Computed values

Q: What does DFT (r2SCAN) give for Sb substituting for As (next to 4 Ga) in InGa2As3 (P31m) (1/18 substitution)?
A: The calculated maximum gap around the Fermi energy is 0.406 eV and the calculated energy gap between occupied and unoccupied states is 0.406 eV.

Experimentally, undoped CdSnAs2 (chalcopyrite, I-42d) has a band gap of 0.26 eV (298 K).
Task: estimate the hybrid DFT (HSE06) result for Li substituting for Sn in chalcopyrite CdSnAs2 (1/8 substitution).
Answer: calculated maximum gap around the Fermi energy 0.308 eV and calculated energy gap between occupied and unoccupied states 0.000 eV